LDA predicts that a neutral C-on-Ge antisite in rhombohedral GeSi3C (space group R-3m) (40-atom cell, from the pure elements) (remark: doubtful: it includes the strain energy of another functional's geometry) has a formation energy of 4.43 eV.
r2SCAN gives a neutral Ag-on-Pd antisite in Pd4Ag3Te (space group I4/mmm) (32-atom cell, from the pure elements) a formation energy of 0.37 eV.
r2SCAN gives the (110) surface of Y2CoAg (space group P4/mmm) (4.7 Å film) (remark: doubtful: it includes the strain energy of another functional's geometry) a surface energy of 1.07 J/m2.
rVV10 gives monoclinic W2Se3Te (space group P2/m) a calculated widest gap near the Fermi level of 0.780 eV and a calculated gap between filled and empty levels of 0.780 eV.
r²SCAN+D3(BJ) predicts that a substitutional Ir impurity at the Ta site in orthorhombic Ta2O5 (space group Cmmm) (1 in 8) has a net spin moment of the cell of 2 μB.
MS0 gives rhombohedral Ge2MnTe4 (space group R-3m) a density of states within about 0.4 eV of the Fermi level of 0.358 states/eV per atom, a spin polarisation near the Fermi level of 54.27 % and a largest spin moment on one atom of 3.814 μB.
SOGGA gives the (101) surface plane of tetragonal Ta2La2O5Se2 (space group I4/mmm) (12.0 Å film) a work function of 2.35 eV.
LDA gives a substitutional P impurity at the N site (site 2 of 3) in monoclinic Mo2Nb2CN3 (space group P2/m) (1 in 12) a density of states within about 0.4 eV of the Fermi level of 0.327 states/eV per atom.
HSE06 gives orthorhombic TiZrAl4O10 (space group Amm2) a lattice constant a of 9.981 Å, a lattice constant b of 3.603 Å and a lattice constant c of 9.433 Å.
r2SCAN gives a substitutional C impurity at the N site in orthorhombic ZnTi3N (space group Cmcm) (1 in 6) a substitution energy of 2.01 eV.
r²SCAN+rVV10 predicts that the (001) surface plane of orthorhombic CoZr3Ge2 (space group Pnma) (5.2 Å film) has a work function of 3.96 eV.
HSE06 gives Ir substituting for Ru in CaRuO4 (space group I41/amd) (1 in 8) a lattice constant a of 7.386 Å, a lattice constant c of 6.543 Å, a mean distance from the doped site to its 4 nearest neighbours of 1.785 Å and a change in volume per atom of 0.111 %.
r2SCAN predicts that Ga substituting for Pb in tetragonal PbTiO3 (space group P4mm) (16.7% Ga) has a net spin moment of the cell of 0.999 μB.
PBEsol predicts that Sc3SeS2 (space group Immm) has an elastic Debye temperature of 450.4 K.
r2SCAN predicts that the (11-20) surface plane of rhombohedral NbLa2MgO6 (space group R-3) (5.7 Å film) has a surface energy of 1.08 J/m2.
HSE06 predicts that a substitutional Ca impurity at the Pt site in L10 PtCo (1 in 16) has a density of states within about 0.4 eV of the Fermi level of 0.328 states/eV per atom, a spin polarisation near the Fermi level of -41.64 %, a net spin moment of the cell of 41.73 μB and a largest spin moment on one atom of 2.465 μB.
PBEsol gives the (100) surface plane of tetragonal SnPt2MgSr (space group I-4m2) (6.5 Å film) a surface energy of 1.04 J/m2.
LDA predicts that the (11-20) surface plane of hexagonal AuHf4GeN2 (space group P-6m2) (8.0 Å film) has a work function of 3.38 eV.
r2SCAN gives Y substituting for La in LaRhP (space group I41md) (1 in 10) a density of states within about 0.4 eV of the Fermi level of 0.531 states/eV per atom.
PBEsol+SOC predicts that the (0001) surface of Ta2WCo9 (space group P-3m1) (6.2 Å film) has a density of states within about 0.2 eV of the Fermi level of 1.182 states/eV per atom, a largest spin moment on one atom of 0.809 μB and a largest orbital moment on one atom, in size of 0.036 μB.
HSE12s gives a substitutional Au impurity at the Cu site in monoclinic Ga2CuPd3 (space group C2/c) (1 in 4) a density of states within about 0.4 eV of the Fermi level of 0.210 states/eV per atom.
PET-OMat-S (machine-learned potential) predicts that MoCo5Pt6 (space group Immm) (remark: without LO-TO splitting) has a highest zone-center phonon of 234 cm-1.
HSE06 predicts that Bi substituting for Si in Nb5Si3 (space group P63/mcm) (16.7% Bi) (remark: doubtful: the average over energy may be far from the value at the Fermi level itself, and can even change the other way) has a density of states within about 0.4 eV of the Fermi level of 0.426 states/eV per atom.
PBEsol predicts that Cd substituting for Hg in Ag2HgGeTe4 (space group I-4) (1 in 4) has a substitution energy of -0.43 eV.